- InPb4Te5 (No. 139), (1 1 0) face, d_slab = 9.6 Å: PBEsol γ_surf 0.27 J/m²